First-principles data

formula & case & theory & remark & electron barrier height for polarization directed away from the interface [eV] & E$_C$ − E$_F$ at the interface that the polarisation points towards [eV] & Schottky barrier for holes Φ$_{Bp}$ (P away from the contact) [eV] & depth of the valence-band maximum below the electrode Fermi level (P toward the interface) [eV] \\
\hline
(001)-oriented polar orthorhombic Hf$_{0.5}$Zr$_{0.5}$O$_2$ (space group Pca2_1) between short-circuited (110)-oriented tungsten electrodes & 8 cation planes thick, ordered alloy, bcc W strained to fit the film, abrupt single-domain model, polarization counted from cubic fluorite, with W in place of all the outermost cations and 1 O added for each outermost cation at its top interface, polarized away from the top interface & r2SCAN+rVV10 & the same calculation in HSE06 missed its lab check; the film became distorted at an interface & 2.30 & 2.02 & 2.35 & 2.62 \\
short-circuited RuAl/BaTiO$_3$/RuAl (001) heterostructure with Ru-terminated RuAl and with BaTiO$_3$ in the tetragonal P4mm phase & 16 cation planes thick, ending in TiO2 below and BaO above, CsCl-type RuAl strained to fit the film, abrupt single-domain model, polarized away from the top interface & LDA on r2SCAN+rVV10 geometries & the same calculation in HSE06 missed its lab check; the electrode is strained by up to 5.9%; carriers spilled into the film in r2SCAN+rVV10, so barriers and fields reflect a pinned band edge, not the interface & -0.13 & -0.10 & 1.91 & 1.87 \\
(001)-oriented polar orthorhombic Hf$_{0.5}$Zr$_{0.5}$O$_2$ (space group Pca2_1) between short-circuited (110)-oriented molybdenum electrodes & 8 cation planes thick, ordered alloy, bcc Mo strained to fit the film, abrupt single-domain model, polarization counted from cubic fluorite, with Nb in place of all the outermost cations and 1/2 O added for each outermost cation at its top interface, polarized away from the top interface & TASK on r2SCAN+rVV10 geometries & the same calculation in HSE06 missed its lab check & 2.46 & 1.77 & 2.89 & 3.57 \\
ferroelectric Pca2_1 ZrO$_2$(001) film sandwiched between W-terminated WN(0001) electrodes under short-circuit conditions & 8 cation monolayers, single-domain state, abrupt contacts to NiAs-type WN strained onto the film, P defined relative to centrosymmetric cubic fluorite & r2SCAN+rVV10 & the same calculation in HSE06 missed its lab check; the electrode is strained by up to 6.8% & 1.96 & 1.94 & 2.48 & 2.50 \\
short-circuited capacitor of tetragonal P4mm BaTiO$_3$(001) with TiN(001) electrodes & 17 cation planes thick, ending in BaO, rock-salt TiN strained to fit the film, abrupt single-domain model & spin-polarized r2SCAN+rVV10 on geometries relaxed without spin & the same calculation in HSE06 missed its lab check; the electrode is strained by up to 6.1%; carriers spilled into the film in r2SCAN+rVV10, so barriers and fields reflect a pinned band edge, not the interface & -0.46 & 0.00 & 2.69 & 2.23 \\
hexagonal wurtzite AlN(0001) slab between the Ti-terminated (111) surfaces of two TiC electrodes shorted together & sharp-interface monodomain model, 8 cation planes, TiC (NaCl prototype, Fm-3m) strained to the film's in-plane cell & PBEsol on r2SCAN+rVV10 geometries & the same calculation in HSE06 missed its lab check & 1.72 & 2.44 & 2.52 & 1.80 \\
(0001)-oriented wurtzite Al$_{0.67}$Sc$_{0.33}$N between shorted (111)-oriented platinum electrodes & 8 cation planes thick, ordered alloy with zigzag chains of the rarer cation, fcc Pt strained to fit the film, abrupt single-domain model, with 1/3 N removed and 1/3 O added for each outermost cation at its top interface, polarized away from the top interface & TASK on r2SCAN+rVV10 geometries & the same calculation in HSE06 missed its lab check & 2.50 & 2.71 & 1.49 & 1.28 \\
a shorted capacitor of wurtzite AlN (0001) between SrO-ended SrVO3(001) electrodes & 8 cation planes thick, cubic perovskite SrVO3 strained to fit the film, single domain & HSE06 band edges on the r2SCAN+rVV10 line-up & this method missed its lab check; an electrode reconstructed; an interface reacted; sensitive to spin; a band edge is near the Fermi level in r2SCAN+rVV10, so carriers may spill into the film & 4.69 & 0.27 & 0.82 & 5.24 \\
ferroelectric t-BaTiO$_3$(001) (P4mm) between (001)-oriented platinum plates with no voltage across them & 13 cation planes thick, ending in TiO2, fcc Pt strained to fit the film, abrupt single-domain model & r2SCAN+rVV10 & the same calculation in HSE06 missed its lab check; carriers spilled into the film in r2SCAN+rVV10, so barriers and fields reflect a pinned band edge, not the interface & 0.24 & -0.29 & 1.96 & 2.50 \\
hexagonal wurtzite GaN(0001) slab between the Si-terminated (111) surfaces of two NiSi$_2$ electrodes shorted together & 8 cation layers in the film, NiSi$_2$ (CaF2 prototype) strained to the film's in-plane lattice, sharp-interface monodomain model & LDA on r2SCAN+rVV10 geometries & the same calculation in HSE06 missed its lab check; carriers spilled into the film in r2SCAN+rVV10, so barriers and fields reflect a pinned band edge, not the interface; in GaN, electron barriers came out too high and hole barriers too low & -0.29 & 0.68 & 2.25 & 1.27 \\
a shorted capacitor of polar (Pca21) Hf0.5Zr0.5O2 (001) between Si-ended CoSi2(001) electrodes & 12 cation planes thick, ordered alloy, fluorite-type CoSi2 strained to fit the film, abrupt single-domain model, polarization counted from cubic fluorite & r2SCAN+rVV10 & the same calculation in HSE06 missed its lab check; the electrode is strained by up to 5.1% & 1.55 & 1.52 & 3.04 & 3.07 \\
hexagonal wurtzite Al$_{0.67}$Sc$_{0.33}$N(0001) slab between the Hf-terminated (111) surfaces of two HfN electrodes shorted together & film thickness 8 cation planes, less abundant cation ordered in zigzag chains, rock-salt-structured HfN strained in-plane to match the film, atomically sharp interfaces, single-domain state & TASK on r2SCAN+rVV10 geometries & the same calculation in HSE06 missed its lab check; a band edge is near the Fermi level in r2SCAN+rVV10, so carriers may spill into the film & 0.95 & 0.49 & 2.87 & 3.33 \\
short-circuited thin-film capacitor of (001)-oriented P4mm PbTiO$_3$ contacted by the RuO$_2$ planes of two SrRuO$_3$(001) electrodes & 9-cation-layer film, PbO termination, SrRuO$_3$ (cubic perovskite) strained to the film lattice, abrupt monodomain model & PBEsol with a finer k-mesh on r2SCAN+rVV10 geometries & the same calculation in HSE06 missed its lab check; the film is so thin that its interfaces distort its middle; a band edge may be pinned at the Fermi level & 0.70 & 0.15 & 0.83 & 1.39 \\
a shorted capacitor of tetragonal (P4mm) PbTiO3 (001) between Pt(001) electrodes & 17 cation planes thick, ending in TiO2, fcc Pt strained to fit the film, abrupt single-domain model, with Sn in place of all the outermost cations at its top interface, polarized away from the top interface & HSE06 band edges on the r2SCAN+rVV10 line-up & this method missed its lab check & 1.19 & 1.01 & 1.76 & 1.93 \\
(0001)-oriented wurtzite Al$_{0.67}$Sc$_{0.33}$N between shorted (111)-oriented aluminum electrodes & 8 cation planes thick, ordered alloy with zigzag chains of the rarer cation, fcc Al strained to fit the film, abrupt single-domain model, with 1/3 O added for each outermost cation at its top interface, polarized away from the top interface & r2SCAN+rVV10 & the same calculation in HSE06 missed its lab check; an electrode reconstructed & 1.91 & 1.02 & 1.15 & 2.04 \\
(111)-oriented polar orthorhombic Hf$_{0.5}$Zr$_{0.5}$O$_2$ (space group Pca2_1) between short-circuited (0001)-oriented ruthenium electrodes & 6 cation planes thick, ordered alloy, hcp Ru strained to fit the film, abrupt single-domain model, polarization counted from cubic fluorite, with 1/4 O removed for each outermost cation at its top interface, polarized away from the top interface & TASK on r2SCAN+rVV10 geometries & the same calculation in HSE06 missed its lab check & 2.02 & 2.41 & 3.29 & 2.90 \\